r2SCAN+D3(BJ) gives Mg2HgZnS4 (R3m) a formation enthalpy of -1.16 eV atom⁻¹. PET-OMat-S (machine-learned potential) gives TaWMoRh (P4mm) a formation enthalpy of -0.10 eV atom⁻¹. DFT-LDA predicts that TaTi$_{2}$MoP$_{4}$ (Pmm2) has a formation enthalpy of -1.02 eV atom⁻¹. PET-OMAD-S (machine-learned potential) gives ScGaAl2N4 (Cm) a formation enthalpy of -1.27 eV atom⁻¹.